First-principles data

* α-cristobalite SiO2(101) slab bearing 4.9 single silanols (≡Si-OH) per square nanometer of surface, band of the rock of CH3 bonded to Si (the higher in wavenumber of 2 such; 4 modes per cell) at the reacting site after the step O-H* + SiMe3(NC4H8) → O-SiMe2(NC4H8)* + CH4, A_cell = 1.6 nm²: rev-vdW-DF2 (remark: such values missed their lab check in r2SCAN+rVV10; the product may have lower forms) harmonic wavenumber (intensity-weighted mean) 828 cm-1
* amorphous InGaZnO4 surface model (OH coverage = 6.9 nm⁻²), band of the O-H stretch of hydrogen-bonded OH bonded to Al and In (one mode per cell) at the reacting site before the step O-H* + O-AlCl2* → (O)2AlCl* + HCl (earlier: AlCl3 monomer binds at O-H and loses Cl as HCl), A_cell = 1.2 nm²: r2SCAN+rVV10 (remark: such values missed their lab check in r2SCAN+rVV10; one small patch, and a learned potential made the glass; other bonds also changed, which the equation doesn't show) harmonic wavenumber 3058 cm-1, harmonic wavenumber with D in place of H 2230 cm-1
* pristine Ru(0001), band of the bend of CH bonded to two C and Ru (mixed with the C-C stretch of CH bonded to two C and Ru; the 4th highest in wavenumber of 6 such; one mode per cell) at the reacting site before the step C5H5* → C5H4* + H* (earlier: Cp is adsorbed alone), A_cell = 1.0 nm²: r2SCAN+rVV10 (remark: such values missed their lab check in r2SCAN+rVV10) harmonic wavenumber 962 cm-1, harmonic wavenumber with D in place of H 749 cm-1
* hexagonal GaN, In-F pair (In_Ga–F_i), charge -1, Cs symmetry, local vibrational mode: the 3rd highest of 7 found about its light atoms, mostly of atoms other than the defect's F: r2SCAN meta-GGA (remark: further local modes may be missing) harmonic wavenumber 794 cm-1, harmonic wavenumber (¹⁵N in place of ¹⁴N at an N 2.32 Å from the defect's F) 773 cm-1
* pristine Al(111), band of the bend of CH bonded to two C and Ru (the 5th highest in wavenumber of 6 such; 2 modes per cell) at the reacting site after the step RuCp2 → Ru(C5H5)* + C5H5*, A_cell = 1.1 nm²: GGA-PBEsol (remark: such values missed their lab check in r2SCAN+rVV10; the product may have lower forms) harmonic wavenumber (intensity-weighted mean) 856 cm-1
* pristine Rh(111), band of the Zn-C stretch of CH2 bonded to C and Zn (one mode per cell) at the reacting site after the step ZnEt2 → ZnEt* + Et*, A_cell = 1.0 nm²: rev-vdW-DF2 (remark: such values missed their lab check in r2SCAN+rVV10; the product may have lower forms) harmonic wavenumber 491 cm-1
* Si(100)-(2×1), with one H on each dimer atom, band of the C-C stretch of CH bonded to two C (mixed with the bend of CH bonded to two C; the 2nd highest in wavenumber of 3 such; one mode per cell) at the reacting site after the step Si-H* + CoCp2 → Si-C5H5* + CoH(C5H5), 1.2 nm² cell: r2SCAN+rVV10 (remark: the product may have lower forms) harmonic wavenumber 1474 cm-1, harmonic wavenumber with D in place of H 1433 cm-1
* m-HfO2, Si-W pair (Si_Hf–W_Hf), charge +1, C1 symmetry, local vibrational mode: the highest of 2, mainly a stretch of O-Si: PBEsol at r2SCAN's lattice (remark: its lab check passed, but had no case like this) harmonic wavenumber 919 cm-1
* cubic In2O3, Al-Si pair (Al_In–Si_In), charge +1, C1 symmetry, local vibrational mode: the 7th highest of 8 found about its light atoms, mostly of atoms other than the defect's Si and Al, in a phonon gap: r2SCAN meta-GGA (remark: its lab check passed, but had no case like this; the structure may be metastable in r2SCAN; the defect has a further local mode, which wasn't calculated) harmonic wavenumber 280 cm-1
* monoclinic ZrO2, N-Y pair (N_O–Y_Zr), charge +4, at a 3-fold site of O, C1 symmetry, local vibrational mode: the 2nd highest of 3, mainly a stretch of O-N: r2SCAN meta-GGA (remark: its lab check passed, but had no case like this; the structure may be metastable in r2SCAN) harmonic wavenumber 1218 cm-1, harmonic wavenumber (¹⁵N in place of ¹⁴N at the defect's N) 1193 cm-1, harmonic wavenumber (¹⁸O in place of ¹⁶O at an O 1.27 Å from the defect's N) 1194 cm-1
* pristine Mo(110), band of the rock of CH3 bonded to C (mixed with the wag of CH2 bonded to C and three Mo; C-C stretch of CH3 bonded to C; the higher in wavenumber of 2 such; one mode per cell) at the reacting site before the step Et* → CH2=CH2* + H* (earlier: Et is adsorbed alone), A_cell = 1.1 nm²: GGA-PBEsol (remark: such values missed their lab check in r2SCAN+rVV10) harmonic wavenumber 1022 cm-1
* A-La2O3, F-Si pair (F_O–Si_La), charge 0, at a 4-fold site of O, C1 but nearly Cs symmetry, local vibrational mode: the 2nd highest of 2: RPBE at r2SCAN's lattice (remark: its lab check passed, but had no case like this) harmonic wavenumber 631 cm-1
* cubic Y2O3 (space group Ia-3), Hf on Y's site next to interstitial O, charge -2, C1 symmetry, local vibrational mode: the 3rd highest of 3, mostly of atoms other than the defect's O: PBEsol at r2SCAN's lattice (remark: its lab check passed, but had no case like this; may lie within the host's longitudinal optical band) harmonic wavenumber 604 cm-1
* (0001) face of beta-Si3N4 carrying 6.0 NH2 sites and 6.0 NH sites per nm², band of the rock of NH2 bonded to Hf (one mode per cell) at the reacting site before the step N-H* + N-Hf(NH2)3* → (N)2Hf(NH2)2* + NH3 (earlier: HfCl4 binds at N-H and loses Cl as HCl, then NH3 replaces the grafted group's Cl with NH2, releasing HCl (three times)), A_cell = 1.5 nm²: r2SCAN+rVV10 (remark: such values missed their lab check in r2SCAN+rVV10; less sure, as it couples to atoms that were held) harmonic wavenumber 630 cm-1